Simulation summary

* AlNb₂N₃ (space group C2/m): GGA-PBE density of states within about 0.4 eV of the Fermi energy 0.323 states/eV per atom
* ordered Cd₀.₅Hg₀.₂₅Zn₀.₂₅Te (space group P3m1), neutral cadmium antisite on the zinc site, 32-atom cell: r²SCAN computed width of the largest electronic gap close to EF 0.648 eV, computed energy gap between occupied and unoccupied states 0.648 eV
* 3R-NbS₂, 2D form, 3 layers: LDA work function φ 6.32 eV
* monoclinic AlGaO3 (space group C2/m), (100) surface, 17.7 Å film: GGA-PBEsol average distance from each atom to its closest neighbor 1.809 Å, distance between the top and bottom atomic planes of the slab 15.75 Å, shortest interatomic contact 1.759 Å
* BaGe₃ (space group P6₃/mmc): GGA-PBE (remark: doubtful: it includes the strain energy of another functional's geometry) ΔHf -0.34 eV atom⁻¹
* Al₄NiCoRu₂ (space group R-3m): SCAN density of states within about 0.4 eV of the Fermi energy 0.220 states/eV per atom
* Sn₃Ge₃SeS₂Te₃ (space group Cm): LDA average volume per atom 25.3 Å³ per atom
* ordered Ge₀.₅Si₀.₅O₂(110) (space group I4₁md), 6.5 Å film: HSE06@PBE ionization energy 9.86 eV
* Cu₃In₂ScO₆ (space group C2/m): MACE-MPA-0+D3(BJ) (machine-learned potential) G_VRH 33.11 GPa, Young's modulus E in the Hill approximation 91.41 GPa, highest zone-center phonon frequency of the computed cell 633.8 cm^-1, ΔH_mix relative to ScCuO₂ (R-3m) and InCuO₂ (R-3m) 23.15 meV/atom, Poisson's ratio (Hill) 0.380, longitudinal sound speed in the polycrystalline material 5.498 km/s
* ordered MoSe₀.₅S₁.₅, 2D form: GGA-PBE EA 4.03 eV
* Na₄SeSO₈ (space group F222): GGA-PBE G_VRH 20.46 GPa, Young's modulus E in the Hill approximation 52.21 GPa, highest zone-center phonon frequency of the computed cell 1041 cm^-1, ΔH_mix relative to Na₂SO₄ (Fddd) and Na₂SeO₄ (Fddd) 3.309 meV/atom, Poisson's ratio (Hill) 0.276, longitudinal sound speed in the polycrystalline material 4.845 km/s
* In₅Ag₂ (space group C2/m), neutral vacancy on the indium sublattice (site 3 of 3), 28-atom cell: r²SCAN mean outward displacement of first-shell atoms from the defect site -0.178 Å, maximum host-atom displacement 1.397 Å
* PdHfSi(001) (space group Pnma), 15.2 Å film: PET-OMat-S (machine-learned potential) E_surf 2.12 J/m²
* Al₂SrSi₂ (space group P-3m1), zinc-on-aluminum substitution, 1 in 12: PET-MAD-S 1.6 (machine-learned potential) substitution energy E_sub 0.28 eV
* Ti₂W₂C₃Si (space group P-3m1): WC density of states within about 0.4 eV of the Fermi energy 0.399 states/eV per atom
* ordered Sn₀.₅Ge₀.₅O₂(010) (space group P2₁/c), 9.4 Å film: GGA-PBE EA 6.48 eV
* cubic Laves phase Rh₂Ca: r²SCAN density of states within about 0.4 eV of the Fermi energy 0.905 states/eV per atom
* MgTaNbO6 (space group P-421m), W substituting for Nb, 1 in 4: HSE06 computed width of the largest electronic gap close to EF 3.068 eV, computed energy gap between occupied and unoccupied states 0.348 eV, total magnetic moment per cell 1 μB, maximum atom-resolved spin moment 0.468 μB
* 2H-Si₀.₅Ge₀.₅(11-20), 3.9 Å film, hydrogen-capped: GGA-PBE ionization energy 5.53 eV
* Ga₂S₃(11-20) (space group R-3), 6.2 Å film: GGA-PBEsol (remark: doubtful: the cells may differ in a second way, such as a distortion that only some of them made, so their differences needn't come from the stated change) ionization energy 6.23 eV
* Al₂Ga₂N₃As (space group Pm), carbon-on-nitrogen substitution (site 2 of 3), 8.33% C: GGA-PBE density of states within about 0.4 eV of the Fermi energy 0.058 states/eV per atom
* CoCuSi4 (space group R-3m), (11-20) surface, 7.7 Å film: GGA-PBEsol average distance from each atom to its closest neighbor 2.308 Å, distance between the top and bottom atomic planes of the slab 6.074 Å, shortest interatomic contact 2.249 Å
* Ru3Pt (space group Imm2), (100) surface, 4.1 Å film: r²SCAN density of states within about 0.2 eV of the Fermi energy 1.394 states/eV per atom
* TaAsP(100) (space group C2/m), 8.0 Å film: GGA-PBEsol E_surf 1.63 J/m²
* B1 LiCl, neutral hydrogen at an interstitial site, 32-atom cell, Li-rich: GGA-PBEsol ΔEf 2.69 eV
* Se (space group P3₁21), substitutional chlorine atom, 5.56% Cl: PBE+D3(BJ) a-axis length 3.997 Å, c 5.218 Å, avg. dopant–NN distance (2 neighbors) 2.636 Å, ΔV_atom/V_atom -0.781 %
* Al₂NP (space group R3m), neutral nitrogen self-interstitial, under -1.5% of biaxial strain in the (0001) plane (on the ordered crystal's own axes), 28-atom cell, from the pure elements: GGA-PBEsol ΔEf -0.27 eV
* ordered SrHf₀.₂₅Zr₀.₂₅Ti₀.₅O₃ (space group Pmm2): r²SCAN computed E_gap 3.19 eV
* NbWTe3S, sheet: PW91 (remark: doubtful: it includes the strain energy of another functional's geometry) mixing enthalpy ΔH_mix with respect to NbWS₄ and NbWTe₄ in the same 2D structure 30.17 meV/atom
* MoTaS₃Se (space group P3m1), neutral selenium antisite on the sulfur site (site 2 of 3), 24-atom cell, from the pure elements: LDA (remark: doubtful: it includes the strain energy of another functional's geometry) ΔEf 0.63 eV
* 1T-PtSSe, 2D form, 3 layers: PBE+D3(BJ) work function φ 5.63 eV
* layered hexagonal AlN(0001) (space group P6₃/mmc), 8.4 Å film: GGA-PBEsol E_surf 1.01 J/m²